First-principles data

Formula  Symmetry  Theory  Result
orthorhombic Y2P4O13  C222_1, No. 20  r2SCAN + SOC  valence-band spin-splitting energy 0.00 meV; conduction-band spin splitting Δ_c 0.00 meV
monoclinic KSbBr4  C2/c, No. 15  r2SCAN + SOC  valence-band spin-splitting energy 0.00 meV; spin-splitting parameter α of the valence band 0.00 eV Å; conduction-band spin splitting Δ_c 0.00 meV; spin-splitting coefficient α for conduction electrons 0.00 eV Å
hexagonal SiO2 (silicon dioxide)  P6_322, No. 182  r2SCAN + SOC  valence-band spin-splitting energy 12 meV; conduction-band spin splitting Δ_c 0.00 meV
monoclinic RbHBrCl  Cm, No. 8  r2SCAN + SOC  valence-band spin-splitting energy 51 meV; spin-splitting parameter α of the valence band 0.34 eV Å; conduction-band spin splitting Δ_c 0.00 meV
lomonosovite (Na5Ti2Si2O9(PO4))  -  r2SCAN + SOC  valence-band spin-splitting energy 0.00 meV; spin-splitting parameter α of the valence band 0.00 eV Å; conduction-band spin splitting Δ_c 0.00 meV; spin-splitting coefficient α for conduction electrons 0.00 eV Å
monoclinic Sr2Cu2S3  C2/m, No. 12  r2SCAN + SOC  valence-band spin-splitting energy 0.00 meV; spin-splitting parameter α of the valence band 0.00 eV Å; conduction-band spin splitting Δ_c 0.00 meV; spin-splitting coefficient α for conduction electrons 0.00 eV Å
Ag3SbBr2Cl6  C2/m  r2SCAN + SOC  valence-band spin-splitting energy 0.00 meV; spin-splitting parameter α of the valence band 0.00 eV Å; conduction-band spin splitting Δ_c 0.00 meV; spin-splitting coefficient α for conduction electrons 0.00 eV Å
hexagonal Y3AgGeS7  P6_3, No. 173  r2SCAN + SOC  valence-band spin-splitting energy 4 meV; conduction-band spin splitting Δ_c 1 meV
rhombohedral Rb2LiRh3F12  R-3m, No. 166  r2SCAN + SOC  valence-band spin-splitting energy 0.00 meV; spin-splitting parameter α of the valence band 0.00 eV Å; conduction-band spin splitting Δ_c 0.00 meV; spin-splitting coefficient α for conduction electrons 0.00 eV Å
orthorhombic Cs3KOBr2  Immm, No. 71  r2SCAN + SOC  valence-band spin-splitting energy 0.00 meV; spin-splitting parameter α of the valence band 0.00 eV Å; conduction-band spin splitting Δ_c 0.00 meV; spin-splitting coefficient α for conduction electrons 0.00 eV Å
monoclinic C6H8Cl4N4Pd  P2_1/c, No. 14  r2SCAN + SOC  valence-band spin-splitting energy 0.00 meV; spin-splitting parameter α of the valence band 0.00 eV Å; conduction-band spin splitting Δ_c 0.00 meV; spin-splitting coefficient α for conduction electrons 0.00 eV Å
monoclinic TlBiP2Se6  P2_1/c, No. 14  r2SCAN + SOC  valence-band spin-splitting energy 0.00 meV; spin-splitting parameter α of the valence band 0.00 eV Å; conduction-band spin splitting Δ_c 0.00 meV; spin-splitting coefficient α for conduction electrons 0.00 eV Å
C12H28Cs2MgN12O22  P-1  r2SCAN + SOC  valence-band spin-splitting energy 0.00 meV; spin-splitting parameter α of the valence band 0.00 eV Å; conduction-band spin splitting Δ_c 0.00 meV; spin-splitting coefficient α for conduction electrons 0.00 eV Å
cubic K4CaZn3F12  Im-3m, No. 229  r2SCAN + SOC  valence-band spin-splitting energy 0.00 meV; spin-splitting parameter α of the valence band 0.00 eV Å; conduction-band spin splitting Δ_c 0.00 meV; spin-splitting coefficient α for conduction electrons 0.00 eV Å
Ru2SeS3  P21  r2SCAN + SOC  valence-band spin-splitting energy 14 meV; spin-splitting parameter α of the valence band 0.22 eV Å; conduction-band spin splitting Δ_c 0.00 meV
monoclinic C6H6N6O3  P2_1/m, No. 11  r2SCAN + SOC  valence-band spin-splitting energy 0.00 meV; spin-splitting parameter α of the valence band 0.00 eV Å; conduction-band spin splitting Δ_c 0.00 meV; spin-splitting coefficient α for conduction electrons 0.00 eV Å
triclinic CsTaSiS5  P-1, No. 2  r2SCAN + SOC  valence-band spin-splitting energy 0.00 meV; spin-splitting parameter α of the valence band 0.00 eV Å; conduction-band spin splitting Δ_c 0.00 meV; spin-splitting coefficient α for conduction electrons 0.00 eV Å
tetragonal Ag2GaBO4  I-4, No. 82  r2SCAN + SOC  valence-band spin-splitting energy 42 meV; conduction-band spin splitting Δ_c 0.00 meV
tetragonal Cs2TeCl4F2  I4/mmm, No. 139  r2SCAN + SOC  valence-band spin-splitting energy 0.00 meV; spin-splitting parameter α of the valence band 0.00 eV Å; conduction-band spin splitting Δ_c 0.00 meV; spin-splitting coefficient α for conduction electrons 0.00 eV Å
triclinic La4Cu6MgS10  P-1, No. 2  r2SCAN + SOC  valence-band spin-splitting energy 0.00 meV; spin-splitting parameter α of the valence band 0.00 eV Å; conduction-band spin splitting Δ_c 0.00 meV; spin-splitting coefficient α for conduction electrons 0.00 eV Å
Sr2ZnSi2O7  P-421m  r2SCAN + SOC  valence-band spin-splitting energy 0.00 meV; conduction-band spin splitting Δ_c 0.00 meV
K2HgF4  Fdd2  r2SCAN + SOC  valence-band spin-splitting energy 28 meV; conduction-band spin splitting Δ_c 0.00 meV
GaV3O9  C2/c  r2SCAN + SOC  valence-band spin-splitting energy 0.00 meV; spin-splitting parameter α of the valence band 0.00 eV Å; conduction-band spin splitting Δ_c 0.00 meV; spin-splitting coefficient α for conduction electrons 0.00 eV Å
ZrW2O8  Pmn21  r2SCAN + SOC  valence-band spin-splitting energy 0.00 meV; conduction-band spin splitting Δ_c 0.00 meV; spin-splitting coefficient α for conduction electrons 0.06 eV Å